DFT results

Crystal & System & Theory & Remark & Lower limit of log10 of the uptake rate on TiSi2(001) over that on HfO2 (150 °C) & Upper limit of log10 of the uptake rate on TiSi2(001) over that on HfO2 (150 °C) \\
\hline
bare C54-TiSi2(001) versus amorphous HfO2 with 6.7 OH per nm² & initial uptake of tetrakis(dimethylamido)hafnium after the inhibitor trimethoxy(propyl)silane (100 Pa; a full layer wherever it stays), precursor at 10 Pa & transition-state theory on optB88-vdW//r2SCAN+rVV10 (no better than guessing on published processes) & r2SCAN+rVV10 missed its lab check on sticking probabilities; first steps on ideal surfaces, not a film's selectivity; one patch of a glass that a learned potential made; the limits are for a further step that takes 1 s or no time; the slab has a lower form; this approach missed its lab check on selectivity; uptake on TiSi2(001) is rough & 1.4 & 11.7 \\